Computed values

Task: estimate the HSE06 hybrid DFT result for neutral H at an interstitial site in intermetallic Ta5Pd (P4/mmm) (24-atom cell, from the pure elements) (remark: doubtful: it includes the strain energy of another functional's geometry).
Answer: defect formation energy -0.49 eV

Task: estimate the mBEEF result for neutral W on the Au site in intermetallic WPt6Au (P4/mmm) (32-atom cell, from the pure elements) (remark: doubtful: it includes the strain energy of another functional's geometry).
Answer: defect formation energy -0.37 eV

Task: estimate the DFT-LDA result for a neutral missing Ga atom (next to 2 N) in InGa2N2As (Imm2) (30-atom cell, from the pure elements) (remark: doubtful: it includes the strain energy of another functional's geometry).
Answer: defect formation energy 0.52 eV

Task: estimate the LAK result for neutral Ge on the Si site (site 1 of 4) in Sn5Ge3Si4 (P3m1) (36-atom cell, from the pure elements) (remark: doubtful: it includes the strain energy of another functional's geometry).
Answer: defect formation energy -0.10 eV

Task: estimate the DFT (PBEsol) result for a neutral missing Mn atom in ilmenite-type CoMnO3 (40-atom cell, from the pure elements) (remark: doubtful).
Answer: defect formation energy 4.15 eV

Task: estimate the MACE-MPA-0 (machine-learned potential) result for neutral Al on the Ti site in magnesium titanium aluminum sulfide Mg2Ti3AlS8 (R-3m) (28-atom cell, from the pure elements).
Answer: defect formation energy 0.64 eV

Q: What does SG4 give for neutral Cu at an interstitial site in In4P2AsSb (Cm) (32-atom cell, from the pure elements) (remark: doubtful: it includes the strain energy of another functional's geometry)?
A: The defect formation energy is 1.19 eV.

Task: estimate the PET-OMat-S (machine-learned potential) result for neutral Cu at an interstitial site in tungsten titanium molybdenum telluride W2TiMoTe8 (Pmm2) (24-atom cell, from the pure elements) (remark: doubtful: it includes the strain energy of another functional's geometry).
Answer: defect formation energy 1.30 eV

Q: What does r2SCAN meta-GGA give for a neutral Fe-on-Ir antisite in FeIr4ZnGa2 (P4/mmm) (32-atom cell, from the pure elements)?
A: The defect formation energy is 0.70 eV.

Q: What does r2SCAN meta-GGA give for a neutral H interstitial in CuGa2Te4 (I-42m) (35-atom cell, from the pure elements)?
A: The defect formation energy is 0.39 eV.

Task: estimate the PET-OMat-S (machine-learned potential) result for a neutral missing Fe atom in intermetallic FeCo3Al2 (P4/mmm) (24-atom cell, from the pure elements).
Answer: defect formation energy 2.28 eV

Task: estimate the r2SCAN meta-GGA result for neutral Hf on the Ti site (site 1 of 4) in hafnium zirconium titanium nitride HfZrTi4N6 (P3m1) (48-atom cell, from the pure elements) (remark: doubtful).
Answer: defect formation energy 0.09 eV